formula; space group; system; functional; remark; result; experimental value
Cd3SnTe4; #139; -; DFT-PBE; -; density of states within about 0.4 eV of the Fermi level 0.253 states/eV per atom; -
Ti4VCN4; Immm; -1.5% biaxial strain in the (001) plane, other dimensions held; DFT (LDA); -; theoretical band gap 0.00 eV; -
Na2TaBiO6; #123; uniaxial strain ∥ [100]: +2%, transverse dimensions constant; DFT-PBE; doubtful; density of states within about 0.2 eV of the Fermi level 0.173 states/eV per atom; -
Cs2ClBr; P4/mmm; +3.6% biaxial strain in the (001) plane; DFT-r2SCAN; without LO-TO splitting; highest zone-center phonon 119 cm⁻¹; -
tetragonal SrSnO3; I4/mcm; -; PBEsol+D3(BJ); -; theoretical band gap 2.09 eV; SrSnO3 (Pnma): band gap 3.93 eV
KSe (dipotassium diselenide); #189; -; DFT-PBEsol; -; lowest optical phonon at the zone centre (negative if imaginary) 42.49 cm⁻¹; -
NaSrTa2O6; #65; under biaxial strain of -2% in the (001) plane; LAK; -; volume 12.5 Å³ per atom; -
TaNbO5; Pm; +3% uniaxial strain along [001]; vdW-DF-cx; -; hole mass (harmonic mean over directions) 1.908 m_e; -